Computed values

NbTi2C2 (space group C2/c), isolated O solute atom by DFT (r2SCAN) → solution energy of O on the C site -5.06 eV, heat of solution of oxygen on the carbon sublattice at the solubility limit 0.55 eV, ΔV per O-for-C substitution -1.9 Å3
titanium silicon carbide (Ti3SiC2) (space group P63/mmc), isolated O solute atom by DFT-PBEsol → solution energy of O on the C site -4.60 eV, heat of solution of oxygen on the carbon sublattice at the solubility limit 0.15 eV, ΔV per O-for-C substitution -2.6 Å3